With PBEsol+D3(BJ), we obtain for the neutral indium self-interstitial in trigonal Ga3InTe3S (P3m1, #156) (32 atoms per supercell) a calculated largest spacing between adjacent energy levels near the Fermi level of 0.268 eV and a calculated gap between the highest occupied and lowest unoccupied levels of 0.000 eV.
Calculations on a neutral barium-site vacancy in tetragonal AgBaO2 (P4/mmm, #123) (32-atom supercell, elemental reference states) with r²SCAN yield a formation enthalpy of 8.14 eV.